First-principles data

According to HISS, interstitial H in amorphous In-W-Zn oxide (In:W:Zn = 3:1:2) (155-atom sample no. 4) (remark: a learned potential made the glass; the activation energy is too high, to judge by measurements on In-Ga-Zn oxides) has a percolation barrier for migration, referenced to the deepest site, charge +1 of 1.63 eV. At the HSE06 level, vanadium (V, which isn't a vacancy) on Hf's site in monoclinic HfO2 (space group P21/c) (charge 0, spin 1/2, about C1 symmetry) shows a combined contribution of all hafnium atoms to the net spin magnetisation of 0.01 electrons, a combined contribution of all oxygen atoms to the net spin magnetisation of -0.03 electrons and a combined contribution of all vanadium atoms to the net spin magnetisation of 1.02 electrons. At the rev-vdW-DF2 on r2SCAN+rVV10 geometries level, the reaction Si-N + HBr → Si-Br + H-N of one molecule with one Si-N bond in Si4O5N2 (amorphous) (arithmetic mean across 3 typical bonds) (remark: the same calculation in r2SCAN+rVV10 missed its lab check on reaction energies; a learned potential made the glass; many such bonds gave no path; at some sites the attacked bond doesn't fully break) shows a reaction energy relative to the gas-phase molecule and the pristine glass (negative = exothermic) of 1.31 eV. According to r2SCAN, a Zn atom (bonded to 5 O; to 4 O without the defect; 3.96 Å from the defect) at an O vacancy (charge +2; the missing O was bonded to 3 In; nearest metals In at 2.3 Å, In at 2.5 Å, In at 2.8 Å, In at 3.0 Å and In at 3.1 Å) in amorphous oxide with a metal composition of In:Ga:Zn = 4:1:1 (remark: such values missed their lab check; a learned potential made the glass) has a ⁶⁷Zn C_Q of 17.4 MHz and an asymmetry parameter η of the electric field gradient tensor of 0.60. According to HSE06, the complex formed by Ca on the Al site and Si on the Al site in corundum (aluminum(III) oxide) (charge -1, spin 1/2, about C1 symmetry, nucleus: Ca with 6 O at 2.06 to 2.29 Å, part of the defect, 3.1 Å from the atom with the most spin) (remark: this charge is never the stable one) has a ⁴³Ca nuclear quadrupole coupling constant of -4.27 MHz, a ηQ of 0.34 and a Voronoi spin population of the atom of 0.000 electrons. According to rev-vdW-DF2, the reaction AlH(CH3)2* → Al(CH3)2* + H* on Al-terminated Al3Ta(110) precovered with 8.6 Cl per nm² (1.4 nm² cell) (remark: this method missed its lab check on clean surfaces' barriers; the surface itself rearranges; the layer rearranges into a lower form than its reference; the layer has a lower arrangement that the search missed; counts from the reactant's rearranged layer; may include a further rebuilding of the surface; the barrier may be too low, as DFT didn't follow the whole path) has an activation energy from the adsorbed reactant of 0.08 eV. According to transition-state theory on RPBE with PBEsol's prefactor, an isolated Mo adatom on Pt(111) under 1.5% biaxial tensile strain (remark: not checked against measurements) has a hop frequency per pathway in the easiest direction at 25 °C of 11000 s⁻¹, a hop frequency per pathway in the easiest direction at 100 °C of 600000 s⁻¹, a hop frequency per pathway in the easiest direction at 250 °C of 5.9e+07 s⁻¹ and a hop frequency per pathway in the easiest direction at 400 °C of 7.5e+08 s⁻¹. According to r2SCAN, an O atom (bonded to 2 In and 2 Zn; 3.37 Å from the defect) at an O vacancy (charge 0; the missing O was bonded to 1 In and 2 Zn; nearest metals In at 1.3 Å, Zn at 1.7 Å, Zn at 2.7 Å, Zn at 2.8 Å and Zn at 3.2 Å) in amorphous In-Ga-Zn oxide (In:Ga:Zn = 5:1:6) (remark: such values missed their lab check; a learned potential made the glass; includes a lasting rearrangement of the glass) has a nuclear quadrupole coupling constant C_Q of ¹⁷O of 1.35 MHz and an asymmetry parameter η of the electric field gradient tensor of 0.35. According to r2SCAN, antipolar orthorhombic (Pbca) HfO2 with Er on 6.25% of the cation sites and compensating vacancies on 1.56% of the O sites (clamped to the polar phase's (111) plane at 0% biaxial strain, in its own lowest orientation, one quasi-random Hf30Er2O63 cell) (remark: not checked against measurements) has a min(apc, bpc, cpc) of 5.051 Å, an intermediate pseudocubic lattice parameter of 5.084 Å and a longest pseudocubic axis of 5.238 Å. According to PBEsol on r2SCAN geometries, an O vacancy (4.4 Å into the monoclinic HfO2(010) from the electrode's outer plane; nearest its centre are Hf at 2.1 Å, Hf at 2.1 Å and Hf at 2.2 Å) in a stack of monoclinic HfO2(010) film with Mo(110) top and bottom electrodes and 5.6 × 10¹⁴ cm⁻² of extra oxygen (remark: atoms' shifts narrowly missed their lab check; one small model of the interface) has a defect-induced ΔEB(Hf 4f) (initial state, one atom 2.1 Å from the defect center, lower of 2 distinct values there) of -0.26 eV, a defect-induced initial-state Hf 4f binding-energy shift for one atom 2.1 Å from the defect center (higher-valued of 2 site types at that distance) of -0.04 eV, a defect-induced ΔEB(Hf 4f) (initial state, one atom 2.2 Å from the defect center, lower of 2 distinct values there) of -0.25 eV, a defect-induced initial-state Hf 4f binding-energy shift for one atom 2.2 Å from the defect center (higher-valued of 2 site types at that distance) of -0.14 eV, a defect-induced ΔEB(O 1s) (initial state, one atom 2.5 Å from the defect center, lower of 2 distinct values there) of 0.06 eV and a defect-induced initial-state O 1s binding-energy shift for one atom 2.5 Å from the defect center (higher-valued of 2 site types at that distance) of 0.21 eV. At the r2SCAN level, an O atom (bonded to 3 In and 1 Ga; 3.34 Å from the defect) at an O vacancy holding one H (charge +1; as H on metal; the missing O was bonded to 3 In and 1 Ga; nearest metals In at 2.0 Å, In at 2.1 Å, Ga at 2.4 Å, In at 2.6 Å and In at 3.8 Å) in non-crystalline In-Ga oxide of metal composition In:Ga = 1:1 (remark: not checked against measurements; a learned potential made the glass; without the cell's charged background, about 0.2 eV higher per unit of positive charge; with the core hole its sign may differ) shows an O 1s BE shift (initial state only) vs. mean O BE of the defect-free film of 0.37 eV and an initial-state oxygen 1s core-electron binding energy minus that of the same atom without the defect of 0.01 eV. At the LAK on r2SCAN geometries level, an O atom (bonded to 3 Ga; 2.52 Å from the defect) at an O vacancy (charge +2; the missing O was bonded to 3 Ga; nearest metals Ga at 2.0 Å, Ga at 2.0 Å, Ga at 2.3 Å, Ga at 2.8 Å and Ga at 3.0 Å) in non-crystalline In-Ga oxide of metal composition In:Ga = 1:5 (remark: such values missed their lab check; a learned potential made the glass) shows a nuclear quadrupole coupling constant C_Q of ¹⁷O of 5.50 MHz. At the r2SCAN level, a Zn atom (bonded to 5 O; 3.54 Å from the defect) at interstitial H (charge -1; as H on metal; nearest metals Zn at 1.6 Å, Zn at 1.7 Å, Zn at 2.3 Å, Zn at 2.5 Å and Ga at 2.9 Å) in non-crystalline Ga-Zn oxide of metal composition Ga:Zn = 1:2 (remark: not checked against measurements; a learned potential made the glass; usually not the lowest form at this charge; without the cell's charged background, about 0.2 eV higher per unit of positive charge; with the core hole its sign may differ) shows a Zn 1s BE shift (initial state only) vs. mean Zn BE of the defect-free film of -0.13 eV and an initial-state zinc 1s core-electron binding energy minus that of the same atom without the defect of -0.14 eV. At the transition-state theory on ωB97M-V//r2SCAN+rVV10 level, the reaction O-H* + AlMe3 → O-AlMe2* + CH4 (first ligand exchange) on α-SiO2(10-10) quartz with 7.6 vicinal Si–OH per nm² (surface supercell of 1.31 nm²) (remark: r2SCAN+rVV10 missed its lab check on barriers) shows a log k (base 10, s⁻¹) referenced to the adsorbed state, T = 400 °C of 8.6. According to r2SCAN+rVV10, polar orthorhombic HfO2 (space group Pca2_1) with 3.12% of the cations replaced by Mg and 3.12% by W (zero stress, one Hf30MgWO64 special quasirandom structure (SQS)) (remark: not checked against measurements) has a lattice parameter a of 5.226 Å, a unit-cell dimension along the b axis of 5.009 Å and a lattice parameter c of 5.039 Å. According to HISS, interstitial B near the interface of HfO2/SiO2 on Si(001) (model 2) (0.0 Å into the amorphous SiO2 from interface 3, the second interface of SiO2 with HfO2, bonded to 2 O at charge +3, bonded to 2 Hf + 1 O at charge -1, Fermi level at the VBM of Si, against α-rhombohedral B) (remark: one site in one model; not checked against measurements) has a ΔHf (q = 0) of 3.41 eV and a ΔHf (q = -1) of 5.26 eV.